Computed values

| Compound | Symmetry | Case | Theory | Remark | Result |
|---|---|---|---|---|---|
| CuBi2LaSe5 | P3m1, No. 156 | Cl_Se center (site 5 of 5), 1-in-20 replacement | HSEsol | doubtful | net μ_spin per cell 0.000 μ_B; maximum local spin moment 0.000 μ_B |
| HfSnO4 | P-42_1m, No. 113 | (100) facet, 9.7 Å thin film | HSE06@PBE | - | E_vac − E_CBM 5.12 eV |
| ThCr2Si2-type BaRu2As2 | I4/mmm, No. 139 | (101) facet, 4.0 Å thin film | PBE | - | IP 4.22 eV |
| ordered W0.5Mo0.5 | Cmmm, No. 65 | (010) facet, 8.9 Å thin film | optB86b-vdW | doubtful: it includes the strain energy of another functional's geometry | surface energy γ 3.41 J/m^2 |
| ordered ZnSn0.75Ge0.25O3 | Cm, No. 8 | - | PBEsol | doubtful: it includes the strain energy of another functional's geometry | excess enthalpy over a mechanical mixture of Ibam ZnGeO3 and Ibam ZnSnO3 1.699 meV/atom |
| InN | I4/mmm, No. 139 | neutral H_i center, In-rich chemical potentials, 32 atoms per supercell, biaxial ε∥ = -0.75% in (001) | PET-OMAD-S (machine-learned potential) | - | defect formation enthalpy ΔHf 0.48 eV |
| CoNiAl2 | P2_1, No. 4 | (001) facet, 13.7 Å thin film | PBEsol | - | near-Fermi-level density of states (DOS, window half-width ≈ 0.2 eV) 0.705 states/eV per atom |
| Mg2BVO6 | R3, No. 146 | neutral Va_B center, calculated in a cell of 40 atoms | PBEsol | - | mean outward relaxation of the nearest neighbours around the defect 0.557 Å; max. displacement of host atoms 0.566 Å |